DFT results

monoclinic Cl2 H2 K1 Na3 O2 [Pm] by r²SCAN+D3(BJ) (remark: doubtful: it includes the strain energy of another functional's geometry) -> mixing enthalpy with respect to P21/m K<sub>2</sub>HOCl and P21/m Na<sub>2</sub>HOCl 19.48 meV atom⁻¹